Q: What does DFT-PBEsol give for the (001) surface of CdSb (Pbca) (17.1 Å film)?
A: The ionisation energy is 4.43 eV.

Q: What does rSCAN give for a (0001) slab of trigonal Te (P3121) (thickness t = 9.9 Å) (remark: doubtful: it includes the strain energy of another functional's geometry)?
A: The γ_surf is 0.37 J/m^2.

Task: estimate the PET-MAD-S 1.6+D3(BJ) (machine-learned potential) result for a (001) slab of PtPdSe2S2 (P21/c) (thickness t = 5.6 Å).
Answer: γ_surf 0.67 J/m^2

Q: What does DFT-PBEsol give for S substituting for Br in a sheet of Ca2CuO2Br2 (1 in 8)?
A: The substitution energy E_sub is 1.82 eV.

Task: estimate the PBE+D3(BJ) result for a sheet of FeS (P4/nmm) (2 layers) (remark: doubtful).
Answer: cleavage energy 0.53 J/m^2

Task: estimate the vdW-DF-cx result for a (110) slab of CoN (F-43m) (thickness t = 4.5 Å).
Answer: work function φ 5.05 eV

Task: estimate the rVV10 result for a 2D form of ZrSnS2Se2 (P2/m) (layer number N = 1).
Answer: work function φ 6.00 eV

Q: What does DFT-PBEsol give for a neutral Cu interstitial in TeO2 (P43212) (24-atom cell)?
A: The maximum atomic displacement in the host lattice is 0.260 angstrom.